{"formula": "YAg3C", "sg": "Pm-3m", "xc": "MACE-MPA-0 (machine-learned potential)", "bulk modulus [GPa]": 76}
{"formula": "W3Mo3Co7", "sg": "R3m", "xc": "EAM (force field)", "bulk modulus [GPa]": 208}